First-principles data

r2SCAN gives MgAl<sub>2</sub> in Fd-3m a net magnetization of 0.00 μB per atom. r2SCAN predicts that a (112)-oriented surface of LuZrHgTl<sub>5</sub> in P4/mmm has a surface formation energy of 0.52 J/m². r2SCAN gives WAs2 in C2/m a heat of formation of -0.07 eV atom⁻¹. MPB, on r²SCAN predicts that Be<sub>2</sub>Ga<sub>2</sub>SnO<sub>7</sub> in Cmc2<sub>1</sub> (gap: own) has a minimum wavelength for anomalous GVD in a waveguide of 747 nm. r²SCAN+rVV10 gives Li<sub>6</sub>Cd<sub>5</sub>SnSb<sub>4</sub> in I-4 a density ρ of 5.41 g/cm³, a ΔE vs. competing phases of 13 meV per atom and an E<sub>coh</sub> per atom of 2.37 eV atom⁻¹. r2SCAN predicts that Ta<sub>3</sub>Al<sub>2</sub>C in P4<sub>1</sub>32 has a net magnetization of 0.00 μB per atom. r2SCAN predicts that MgHf<sub>3</sub>N in Pm-3m has an atomic volume of 17.7 A^3/atom. HSE06 gives CuGe<sub>2</sub>P<sub>3</sub> in Imm2 a heat of formation of -0.13 eV atom⁻¹. r2SCAN gives Cu3Au-type Zr<sub>3</sub>In a r2SCAN logarithmically averaged phonon energy ħω_log of 14.5 meV, a λ<sub>L</sub> (clean limit, r2SCAN) of 63 nm, a clean-limit coherence length of 901 nm and a λ<sub>ep</sub>⟨(ħω)²⟩ with the r²SCAN functional of 112 meV². HSE06 predicts that stannite-type CuZn<sub>2</sub>GaS<sub>4</sub> (temperature: 300) has a phonon thermal conductivity in the direction of highest conductivity at 300 K from HSE06 Boltzmann transport calculations of 15.42 W/mK, a Tr(κ<sub>L</sub>)/3 of the isotope-pure crystal at 300 K from the phonon Boltzmann equation with HSE06 of 14.92 W/mK, a relative weight of the four-phonon channel in the scattering of phonons that carry heat, from HSE06-based Boltzmann transport at 300 K of 14.8 %, a thermal-conductivity-weighted median phonon mean free path at 300 K from HSE06 BTE calculations of 291.3 nm, a lattice contribution to the a-axis thermal conductivity at 300 K (HSE06 + BTE) of 14.38 W/mK and a κ<sub>L</sub> along b at 300 K (BTE, HSE06) of 14.38 W/mK. r²SCAN+U predicts that Ca<sub>4</sub>CrV<sub>3</sub>O<sub>12</sub> in R-3 has an atomic volume of 12.4 A^3/atom. HSE06 predicts that Ti<sub>2</sub>Ta<sub>2</sub>O<sub>9</sub> in Cmmm has a heat of formation of -3.05 eV atom⁻¹. full matrix elements in PBEsol, on HSE06's bands predicts that chalcopyrite BeGeN<sub>2</sub> (carriers: holes) has a full-matrix-element hole mobility of 130 cm²/(V s). HSE06 predicts that CsPaO3 in R-3 has a heat of formation of -3.18 eV atom⁻¹. HSE06 predicts that KSbSeS in Cc has a computed band-gap energy of 1.92 eV. anisotropic Eliashberg theory in r²SCAN gives ZrNb<sub>8</sub> in I4/mmm an anisotropic Migdal–Eliashberg critical temperature T<sub>c</sub> calculated with r²SCAN of 18.0 K.